Computed values

PBEsol run on TiW (Pm-3m), +1.2% uniaxial strain along [111] finished: V/N = 15.6 A^3/atom
rev-vdW-DF2 run on Mn3GeO4 (#8), ε_[010] = +2%, uniaxial finished: lattice constant a = 4.257 Å, b = 4.200 Å, unit-cell parameter c = 10.56 Å, ρ_calc = 5.379 g cm⁻³, average distance from each atom to its closest neighbor = 2.051 Å, shortest bond length from Ge to its first coordination sphere = 1.887 Å
PBEsol run on ZrGeSi4O12 (#5) finished: mean distance d_avg of the 4 nearest atoms from the Zr site = 1.950 Å
PET-MAD-S 1.6 (machine-learned potential) run on Ga2InScO6 (#164), (0001) biaxial strain, ε_∥ = +2%, ε_⊥ = 0 finished: elastic strain energy = 11.89 meV atom⁻¹, mean in-plane stress (negative in compression) = 8.082 GPa
PBE run on In7Ni2Lu2Ca (#166) finished: highest spin moment of any atom = 0.000 μ_B
PBEsol run on ordered Mg0.5Zn0.5S (#115) finished: ρ_calc = 3.066 g cm⁻³, average distance from each atom to its closest neighbor = 2.371 Å, lattice constant a = 3.879 Å, unit-cell parameter c = 11.07 Å, mean distance d_avg of the 4 nearest atoms from the S site = 2.384 Å
PBE+D3(BJ) run on Bi6Te5Se (#156), +2% strain along [1-100], no Poisson relaxation (remark: doubtful: the gap is so narrow that the bands may be crossed or inverted) finished: theoretical E_g^dir = 0.097 eV
PBEsol run on ordered AlP0.6As0.4 (#160) finished: formation energy from the elements = -0.51 eV atom⁻¹
PBE run on NbTaLi2O6 (#99) finished: single-crystal elastic constant C33 = 131.2 GPa, single-crystal elastic constant C44 = 38.45 GPa
revPBE+D3 run on KCd13 (Fm-3c) finished: D(E) averaged from about 0.4 eV below to about 0.4 eV above E_F = 0.234 states/eV per atom
rev-vdW-DF2 run on Ga5CoTi (#123) finished: V/N = 15.3 A^3/atom
HSE06 run on chalcopyrite AlCuTe2 finished: theoretical E_g^dir = 2.123 eV; vs measured: band gap = 2.06 eV (approximate)
WC run on SnZrBa2O6 (#123), ε_[100] = -0.5%, uniaxial finished: V/N = 14.5 A^3/atom
PBE run on GaAlNAs (#6) finished: D(E) averaged from about 0.4 eV below to about 0.4 eV above E_F = 0.089 states/eV per atom
PBE0@PBE run on beta-Sn3N4, ε_[0001] = -3%, uniaxial finished: theoretical VBM–CBM gap = 1.97 eV; vs measured: unstrained Sn3N4 (γ, spinel, Fd-3m): band gap = 1.6 eV (direct, approximate)
optB88-vdW run on Sr2Ga3Al5 (P2), -1.2% uniaxial strain along [001] finished: D(E) averaged from about 0.2 eV below to about 0.2 eV above E_F = 0.217 states/eV per atom